Calculated properties

| Compound | Symmetry | System | Theory | Remark | Result |
|---|---|---|---|---|---|
| amorphous Ga-Zn oxide (Ga:Zn = 1:5) | - | mean spectrum of 8 random O atoms, defect-free, quenched sample 4, 1 eV broadening, energy scale calibrated to ZnO's measured peak | r2SCAN with half a core hole | not checked against measurements; a learned potential made the glass | X-ray absorption cross section at the single peak of the oxygen K edge 1.21 Mb |
| solid Fe(C5H3BrI)(C5H5) (C5H3BrI has SMILES Brc1c[cH-]cc1I) | - | molecular crystal structure, sp. gr. P212121, primitive cell containing 4 f.u. | rev-vdW-DF2 | this method missed its lab check on differences between like compounds; this functional's sublimation energies depend on the pseudopotentials | ΔE_sub (static, no vibrations) 100.1 kJ/mol; enthalpy of sublimation at 298 K 95.7 kJ/mol; ΔE (crystal → unrelaxed gas-phase molecules) 102.3 kJ/mol; energy change upon gas-phase geometry optimization of a molecule extracted from the crystal -2.2 kJ/mol |
| a-In-Ga-O (cation ratio In:Ga = 1:5) | - | O atom (bonded to 1 In and 2 Ga; 2.67 Å from the defect) at an O vacancy (charge 0; the missing O was bonded to 3 Ga; nearest metals Ga at 1.9 Å, Ga at 2.2 Å, Ga at 2.4 Å, Ga at 2.6 Å and Ga at 3.9 Å) | HSE06 on r2SCAN geometries | such values missed their lab check; a learned potential made the glass | NQCC C_Q for ¹⁷O 2.03 MHz |
| 4H-SiC with SiO2 films on its polar faces | - | O vacancy with added F (charge -1; 0.8 Å into the amorphous SiO2 from the interface at the Si face (0001) of 4H-SiC; nearest its centre are F at 1.0 Å, Si at 1.6 Å and Si at 1.9 Å) in a stack | PBEsol on HSE06 geometries | atoms' shifts narrowly missed their lab check; one small model of the interface; the passivant doesn't stay bonded at the defect | change in initial-state C 1s binding energy caused by the defect at one atom 3.3 Å from its centre -0.75 eV; change in initial-state Si 2p binding energy caused by the defect at one atom 3.4 Å from its centre -0.40 eV; change in initial-state O 1s binding energy caused by the defect at one atom 3.4 Å from its centre -0.51 eV; change in initial-state C 1s binding energy caused by the defect at one atom 3.4 Å from its centre -0.44 eV; change in initial-state Si 2p binding energy caused by the defect at one atom 3.8 Å from its centre -0.82 eV; change in initial-state O 1s binding energy caused by the defect at one atom 4.1 Å from its centre -0.36 eV |
| cubic In2O3 | - | Se_O, spin-polarized, total moment 0 μB at charge state +4 and 1 μB at charge state +3 | HSE06 hybrid DFT | it has rearranged away from the named sites; one charge is never the lowest (negative U) | mass-weighted displacement ΔQ between charge states +4 and +3 5.35 amu^½ Å; largest single-atom relaxation between charge states +4 and +3 0.39 Å |
| HfO2 | Pca21, orthorhombic | Si_Hf-Sc_Hf pair, charge -2, spin 1/2, about C1 symmetry, nucleus: O with 3 Hf at 2.08 to 2.14 Å, 2.65 Å from the atom with the most spin | r2SCAN on HSE06 geometries | the electron may be partly the host's own | ¹⁷O quadrupole coupling constant -1.31 MHz; spin-up minus spin-down electron count in the atom's Voronoi cell 0.048 electrons |
| gaseous ScMe3 | - | name: trimethylscandium | G0W0@ωB97X-D3(BJ)//ωB97X-D3(BJ) | not checked against measurements | electron binding energy of occupied level 7, numbered downward from the highest with degenerate levels taken together 39.3 eV |
| amorphous In-Ga-Zn-O (In:Ga:Zn = 1:4:1) | - | Ga atom (bonded to 5 O; 3.53 Å from the defect) at an O vacancy (charge 0; the missing O was bonded to 1 In, 1 Ga and 1 Zn; nearest metals Ga at 1.5 Å, In at 1.8 Å, Zn at 2.5 Å, Ga at 3.3 Å and Ga at 3.5 Å) | r2SCAN meta-GGA | not checked against measurements; a learned potential made the glass; with the core hole its sign may differ | Ga 1s BE shift (initial state only) vs. mean Ga BE of the defect-free film 0.15 eV; initial-state gallium 1s core-electron binding energy minus that of the same atom without the defect -0.14 eV |
| GeSe2 glass | - | one Kr atom, one amorphous cell, at the diffusion path's bottleneck, nearest atom 2.32 Å from its center in the gas-free matrix, minimum penetrant–matrix distance Kr–Se 3.37 Å | transition-state theory on r2SCAN+rVV10 | not checked against measurements; a learned potential made the glass; uncertain by an order of magnitude or more; a real film may be far more permeable | log₁₀ gas permeability in mol·m/(m²·s·Pa), that cell, dilute limit, 25 °C -27.5; log₁₀ gas permeability in mol·m/(m²·s·Pa), that cell, dilute limit, 200 °C -22.5; log₁₀ gas permeability in mol·m/(m²·s·Pa), that cell, dilute limit, 400 °C -20.0 |
| amorphous In-Zn oxide (In:Zn = 1:1) | - | In atom (bonded to 6 O; 2.92 Å from the defect) at interstitial H (charge +1; as a hydroxyl; nearest metals Zn at 2.2 Å, In at 2.6 Å, In at 2.7 Å, In at 2.7 Å and In at 2.9 Å) | r2SCAN meta-GGA | such values missed their lab check, which had only other elements; a learned potential made the glass | C_Q(¹¹⁵In) 184 MHz; asymmetry parameter of the nuclear quadrupole interaction 0.47 |
| reaction Mo(N(CH3)2)4* + H* → Mo(N(CH3)2)3* + HN(CH3)2* on Si-terminated hexagonal MoSi2(10-11) | - | - | RPBE//rev-vdW-DF2 | only an estimate, as no saddle converged; further bonds break past the saddle | activation energy relative to the separately adsorbed reactants 0.96 eV |
| Ti2AlC | P63/mmc, hexagonal | Be diffusion via vacancies, Al-site substitutional–vacancy pair, vacancy also on the Al site | optB86b-vdW on r2SCAN geometries | not checked against measurements | solute–vacancy binding energy (positive = attractive) 0.03 eV |
| Al adatom on bare TaC(100) | - | not reacted with the substrate | RPBE | the same calculation in r2SCAN+rVV10 missed its lab check | adatom binding energy Eb, free-atom reference (positive = bound) 2.65 eV |
| w-AlN | - | K_Al, charge -1, spin 1/2, about Cs symmetry, nucleus: K with 5 N at 2.29 to 3.10 Å, part of the defect, 2.29 Å from the atom with the most spin | PBEsol on HSE06 geometries | the isotropic part lacks core polarization | isotropic ³⁹K hyperfine coupling a -2.67 MHz; anisotropic ³⁹K hyperfine constant b (A∥ = a + 2b) 8.20 MHz |
| Ga2O3 in the amorphous phase | - | O atom (bonded to 3 Ga at 1.87 to 1.93 Å) (the 2nd highest in coupling of 3 such), melt-quench model no. 8, without defects | r2SCAN meta-GGA | such values missed their lab check; a learned potential made the glass | NQCC C_Q for ¹⁷O 3.58 MHz; asymmetry parameter of the nuclear quadrupole interaction 0.56 |
| amorphous In-Ga-Zn-O (In:Ga:Zn = 3:1:1) | - | O atom (bonded to 3 In and 1 Ga; 3.02 Å from the defect) at an O vacancy holding one H (charge -1; as H on metal; the missing O was bonded to 4 In; nearest metals In at 2.2 Å, In at 2.3 Å, In at 2.5 Å, In at 2.6 Å and Ga at 3.5 Å) | r2SCAN meta-GGA | such values missed their lab check; a learned potential made the glass; it may ionize in a larger cell; metals trap two of the electrons, and in HSE06 such forms are almost never as stable as charge +1; the sign means little, as η is near 1 | NQCC C_Q for ¹⁷O 0.82 MHz; asymmetry parameter of the nuclear quadrupole interaction 0.92 |